First-principles data

β-Ga2O3 in C2/m, Ca on Ga's site next to a vacancy of Ga, on the Ga site with 4 O neighbours at a mean 1.84 Å and the Ga site with 4 O neighbours at a mean 1.84 Å, net spin 4 μB at charge +2 and 3 μB at charge +1, in a metastable form at charge +1 by HISS (remark: it has rearranged away from the named sites; one charge is never the lowest (negative U); the same atoms are lower as another defect; the spin is unsure; such values missed their lab check) => vertical emission energy if radiative (electron capture at charge +2) 2.47 eV